Simulation summary

When AlRhF<sub>6</sub> [R-3] is calculated with WC, the mean electron mass is 4.54 m_e.
When Cs<sub>2</sub>HgIBr<sub>3</sub> [Immm] is calculated with mBEEF, the mean electron mass is 0.55 m_e.
We ran GAM on Na2CsNbO4 [I-42m] and found that its mean electron mass is 0.63 m_e.
When Ag3H2F [I4/mmm] is calculated with PBEsol, the mean electron mass is 0.13 m_e.
When Ba<sub>2</sub>CdS<sub>3</sub> [Immm] is calculated with r2SCAN, the mean electron mass is 0.34 m_e.
When LiAgAl<sub>2</sub>Te<sub>4</sub> [I-42m] is calculated with BEEF-vdW, the mean electron mass is 0.17 m_e.
We ran r2SCAN-L on Al2Si2O7 [C2/m] and found that its mean electron mass is 0.43 m_e.
We ran r2SCAN on CsK3AuCl3 [Pm-3m] and found that its mean electron mass is 0.64 m_e.
When TiSn2S4Se2 [P-3m1] is calculated with r2SCAN+rVV10 (remark: doubtful), the mean electron mass is 0.50 m_e.
When AgAlTe2 [P-4m2] is calculated with r2SCAN, the mean electron mass is 0.14 m_e.
We ran optPBE-vdW on TiSn<sub>3</sub>S<sub>3</sub>Se<sub>5</sub> [P3m1] (remark: doubtful) and found that its mean electron mass is 0.60 m_e.
We ran HSE06 on Al3P2N [P-4m2] and found that its mean electron mass is 0.34 m_e.
When PbGeSnSSe<sub>2</sub> [Amm2] is calculated with HLE17, the mean electron mass is 0.51 m_e.
When LuRhH<sub>6</sub> [R-3m] is calculated with r2SCAN, the mean electron mass is 0.50 m_e.
We ran PBEsol on FrNaHgS<sub>2</sub> [I-4m2] and found that its mean electron mass is 0.15 m_e.
When SrZnSO<sub>5</sub> [C2/c] is calculated with EV93, the mean electron mass is 0.38 m_e.